* CsCu3O2 (space group P-3m1): DFT (r2SCAN) mean Bader atomic volume of cesium 38.5 Å^3, mean Bader atomic volume of copper 18.6 Å^3, mean Bader atomic volume of oxygen 16.0 Å^3
* VErCsBr₆ (space group #149): r2SCAN+U+rVV10 shifted to the HSE06 gap n_∞ 1.73, high-frequency dielectric constant ε_∞ 3.00, n(589 nm) 1.76, long-wavelength refractive-index anisotropy 0.012, Δn(589 nm) 0.014, Abbe coefficient 33
* Ti8Al4CO3 (space group P-3m1): DFT (r2SCAN) reflectivity at 450 nm 48 %, reflectivity at 550 nm 53 %, reflectivity at 633 nm 54 %, reflectivity at 650 nm 55 %
* NiLaN₃ (space group #12): r2SCAN shifted to the HSE06 gap n_∞ 2.96, high-frequency dielectric constant ε_∞ 8.77, n(589 nm) 3.82, long-wavelength refractive-index anisotropy 1.158, Δn(589 nm) 2.085, lowest photon energy with direct absorption coefficient α_dir ≥ 1 μm⁻¹ 1.57 eV
* InCu₂ (space group #227): DFT (r2SCAN) free-carrier plasma energy without interband screening 6.50 eV, lowest plasmon energy 13.26 eV, plasmonic figure of merit −ε′/ε″ at 633 nm 0.87, percentage of solar radiation absorbed by an opaque slab 27 %, luminous transmittance of a 10 nm thick film 18 %, avg. Im ε_inter for λ from 800 to 2500 nm 44
* AgPtPd₆ (space group #225): DFT (r2SCAN) ε″ (interband, 0.5 eV) 95, ε″ (interband, 0.75 eV) 56, ε″ (interband, 1 eV) 36, ε″ (interband, 1.25 eV) 30, ε″ (interband, 1.5 eV) 22, ε″ (interband, 2 eV) 15
* Li₂FrAt₃ (space group #63): r2SCAN+rVV10 theoretical band gap 3.28 eV
* HgAu₂K₆O (space group #12): DFT (r2SCAN) wavelength of the reflectance dip 540 nm, dip reflectance 18 %